Crystal  Space group  Theory  Remark  Energy of mixing from HfZrSeTe3 and TiZrSeTe3 in the Cm structure [meV/atom]
HfTiZr₂Se₂Te₆  P1, No. 1  MACE-MPA-0 (machine-learned potential)  doubtful: it includes the strain energy of another functional's geometry  2.101